Simulation summary

Within optB88-vdW//rev-vdW-DF2, CH3C(CH)C(CH2)CH3* + O* → CH3C(C)C(CH2)CH3* + OH* on Ru(10-15) (remark: the same calculation in rev-vdW-DF2 missed its lab check) is found to have an ETS − EIS, with the reactants adsorbed separately as the initial state of 1.04 eV.
An O atom (bonded to 2 In and 2 Zn; 3.01 Å from the defect) at interstitial H (charge -1; as H on metal; nearest metals In at 1.8 Å, Zn at 2.2 Å, Zn at 2.5 Å, Zn at 3.2 Å and In at 3.3 Å) in amorphous indium gallium zinc oxide with an atomic ratio of In:Ga:Zn = 5:1:6 was studied in DFT (r2SCAN) (remark: not checked against measurements; a learned potential made the glass; usually not the lowest form at this charge; without the cell's charged background, about 0.2 eV higher per unit of positive charge; with the core hole its sign may differ), where its initial-state chemical shift of the O 1s binding energy from its mean in the defect-free film equals -0.06 eV and its change in the atom's initial-state O 1s binding energy on introducing the defect equals -0.21 eV.
Within r²SCAN+rVV10, the etch step (*Ge)2(*GeH)GeF + HF(g) + H2O(g) → (*Ge)2GeF2 + *GeH2 + H2O(g) (HF breaking the Ge-Ge dimer bond, with H2O as the proton's relay) on Ge(100)-2×1 with the dangling bond of every dimer atom saturated by one H (simulation box with 1.28 nm² in-plane area) is found to have a change in surface-normal dipole per cell at the TS vs. the pre-reaction surface (outward positive) of 0.35 e Å, a TS Hirshfeld charge (reacting F atom) of -0.16 e, a TS Hirshfeld charge (reacting O atom) of -0.11 e and a change in supercell dipole along the outward surface normal, from the pre-reaction surface to the post-reaction surface free of gaseous products of -0.03 e Å.
the reaction Ru(dmbd)(CO)2* → Ru(CO)2* + dmbd* on Al-terminated RuAl(100) (dmbd: 2,3-dimethylbutadiene) was studied in harmonic transition-state theory on RPBE//rev-vdW-DF2 (remark: the saddle is mainly another motion than the bond's breaking), where its log10(kf/s⁻¹) at 200 °C equals 4.9, its log10(kf/s⁻¹) at 300 °C equals 6.2, its log10(kf/s⁻¹) at 400 °C equals 7.2 and its log10 kb (s⁻¹ per site, unit coverages) at 300 °C equals -2.5.
Within CCSD(T)//PBE0-D3(BJ), the gas-phase reaction Al(CH3)F2 → AlF + CH3F (remark: the same calculation in ωB97M-V missed its lab check on main-group barriers) is found to have an activation enthalpy ΔH‡ at 298 K, one step of 439.7 kJ mol⁻¹.
Within HSE06 on r²SCAN geometries, a Ga atom (bonded to 4 O; 3.01 Å from the defect) at an O vacancy holding two H (charge +2; as one H on metal and a hydroxyl; the missing O was bonded to 3 In and 1 Zn; nearest metals Zn at 1.7 Å, In at 2.2 Å, In at 2.3 Å, In at 2.5 Å and Zn at 3.0 Å) in amorphous InGaZnO4 (remark: such values missed their lab check; a learned potential made the glass) is found to have a ⁷¹Ga quadrupolar coupling constant C_Q of 9.1 MHz.
Ga on Si's site next to a vacancy of Si in zinc-blende SiGe [F-43m] (an ordered alloy, net spin 0 μB at charge -1 and 1 μB at charge -2) was studied in HISS (remark: the same atoms are lower as another defect; the spin is unsure; a lower electronic state was found; the pair isn't bound at some charges; such values missed their lab check), where its vertical emission energy for radiative capture of an electron by the defect in charge state -1 equals 0.37 eV, its vertical defect-to-conduction-band transition energy, initial charge -2 equals 0.64 eV, its vertical luminescence energy for valence-band hole capture, initial defect charge -2 equals 0.71 eV and its vertical photoionization energy for hole emission from charge state -1 equals 0.99 eV.
interstitial O atom in the vicinity of the a-Al2O3/a-InGaZn4O7 interface (2.5 Å from interface 2 in a-InGaZn4O7, bonded to 3 In for q = 0 and to 3 In for q = -2) was studied in DFT (r2SCAN) (remark: one site in one model; shallow levels aren't counted; includes a wider rearrangement of the stack; the defect moves or rebonds away from this site), where its stable charge state at the VBM of amorphous InGaZn4O7 equals 0.00 e and its thermodynamically stable charge state for EF at the a-InGaZn4O7 CBM equals -2 e.
SiH3(NEt2) adsorbed on Ir(111), with a quarter layer of O in fcc hollows (2×2) (coverage 0.98 per nm², intact) was studied in vdW-DF2 (remark: not checked against measurements; at best metastable, as a reacted form is lower in r2SCAN+rVV10), where its binding energy to the surface (negative if bound) equals -0.75 eV.
the reaction in water in which HF, acting with H3PO4, cleaves the Si–O bond of a SiF3-OSiH3 cluster used to model SiO2 (3 additional explicit water molecules, 1 M preassociated etchant, associative pathway) was studied in ωB97M-V/C-PCM//B3LYP-D4 (remark: this method missed its lab check), where its largest free energy barrier at 25 °C measured from the reactants or any preceding minimum equals 50.6 kJ mol⁻¹ and its log10 of the per-bond transition state theory rate in s⁻¹ at 25 °C with 1 M preformed etchant complex equals 3.9.
The reaction tBuCOOH → O2CtBu* + H* (by O-H scission; tBuCOOH = pivalic acid) on a-HfO2 slab with 6.7 surface OH per nm² (1.19 nm² of surface per supercell) was studied in r²SCAN+rVV10 (remark: an unconfirmed saddle; one patch of a glass that a learned potential made; other bonds change too), where its H–O separation at the saddle point for the bond that forms equals 1.33 Å, its O–Hf separation at the saddle point for the bond that forms equals 3.81 Å, its O–H separation at the saddle point for the bond that breaks equals 1.12 Å and its lower limit of the transition-state imaginary frequency equals 73 cm⁻¹.
an O-vacancy defect near the Al2O3–4H-SiC(0001) interface (amorphous Al2O3 on 4H-SiC(0001) (Si face), interface no. 1, 5.4 Å from the interface into the Al2O3, site with 3 Al nearest neighbours) was studied in TASK (remark: one site in one model; shallow levels aren't counted), where its q (stable for all EF in the 4H-SiC gap) equals 0.00 e.
Co_4 cluster on the clean TiC(100) surface (most stable configuration found, no reaction with the surface) was studied in r²SCAN+rVV10 (remark: this method missed its lab check; rests on an intact structure that is metastable against reacting with the surface; the reference is hcp Co, though this method puts fcc lower), where its formation energy per metal atom (reference: bulk metal) equals 1.05 eV.
the gas-phase dissociative ionization e⁻ + Ru(EtCp)(CO) → Ru(EtCp) + CO⁺ + 2 e⁻ was studied in r²SCAN-D4//ωB97X-D3(BJ) (remark: not checked against measurements), where its 0 K thermochemical threshold energy equals 16.68 eV.
ion-pair production in the gas phase (e + TaF2Cl2 → TaFCl2⁺ + F⁻ + e) was studied in B2GP-PLYP-D3(BJ)//ωB97X-D3(BJ) (remark: not checked against measurements), where its 0 K thermochemical threshold energy equals 10.19 eV.
A C atom (in CH3; bonded to 3 H, and to Al of the surface) of reacted GaMe3 (split into C2H6Ga (on Al) and CH3 (on Al)) on clean (111) surface of aluminum (coverage = 0.91/nm2) was studied in r²SCAN ΔSCF on r²SCAN+rVV10 geometries (remark: its lab check passed, but had no case like this; other products may be lower), where its EB(C 1s) (EF = 0, calibrated to one experimental line) equals 283.05 eV.
Within rev-vdW-DF2, the reaction Al(CH3)3Cl* → Al(CH3)3* + Cl* on Al/Ni-terminated NiAl(110) (remark: this method puts whole depositions too far uphill) is found to have a reaction energy with each species adsorbed separately of -0.24 eV.
An O atom (neighbours In at 2.06 Å (which has 5 O), In at 2.17 Å (5 O), In at 2.23 Å (5 O), In at 2.45 Å (6 O)) in a-In2O3 (melt-quench model no. 2, without defects) was studied in LAK ΔSCF on r²SCAN geometries (remark: not checked against measurements; a learned potential made the glass), where its XPS chemical shift ΔEb of the O 1s level relative to its mean in the defect-free film equals 0.21 eV.
Within DFT (r2SCAN), hydrogen trapped by the platinum vacancy in platinum dialuminide (PtAl2) [Fm-3m] (H adjacent to 2 Al) is found to have a q_Bader(H) of -0.90 e and a H Bader volume of 10.2 Å3.
Cl substituting for Ni at the coincidence interface of NiAl(110) with two sheets of graphene (one solute in every 1.04 nm², 9:20 surface cells coincident, 30° twist, graphene lattice strained by 0.8% and -1.2%) was studied in r²SCAN+rVV10 (remark: not checked against measurements; an idealized interface, with no sites tried inside the graphene), where its surface segregation energy of a substitutional solute from bulk NiAl onto the NiAl fracture surface (< 0 when bound) equals -4.92 eV.
Within DFT (r2SCAN), As substituting for Si at the Σ5 (310)[001] symmetric tilt grain boundary in diamond-cubic Si (most stable site, charge 0, one solute atom per 0.94 nm²) (remark: a carrier is delocalized, so it depends on the cell's size) is found to have a smallest As-Si spacing around the As solute of 2.39 Å and a Voronoi volume VV of solute As of 21.8 Å3.
Within DFT (LDA), Zn+Zr co-substituted rocksalt GaN (cation-site fractions: 8.33% Zn, 8.33% Zr) (cell and ions relaxed to zero stress, single Ga40Zn4Zr4N48 SQS cell) (remark: the same calculation in HSE06 missed its lab check) is found to have a calculated VBM–CBM gap (counting any defect levels) of 0.77 eV.
interstitial H in a non-crystalline In-Ga-Zn mixed oxide (In:Ga:Zn = 4:1:1 by moles of metal) (174-atom cell, configuration 6) was studied in HSE06 (relaxed in HSE06) + transition-state theory with r²SCAN prefactors (remark: a learned potential made the glass; the activation energy is too high, to judge by measurements), where its log₁₀(D / cm² s⁻¹) in charge state +1 at 100 °C equals -21.7, its log₁₀(D / cm² s⁻¹) in charge state +1 at 200 °C equals -17.1, its log₁₀(D / cm² s⁻¹) in charge state +1 at 300 °C equals -14.1 and its log₁₀(D / cm² s⁻¹) in charge state +1 at 400 °C equals -12.0.
Within r²SCAN ΔSCF, a Pb atom occupying an Al lattice site (Pb_{Al}) in sapphire (aluminum(III) oxide) (charge -1, atom: O with 3 Al at 1.78 to 1.89 Å, 1 Pb at 2.19 Å and 1 O at 2.28 Å, 2.2 Å from the defect) (remark: such values missed their lab check) is found to have an O 1s BE shift vs. pristine crystal of -1.40 eV, an O 1s BE shift due to initial-state effects, relative to the perfect lattice of -1.16 eV and a screening contribution to the O 1s binding-energy shift with respect to the pristine crystal of -0.24 eV.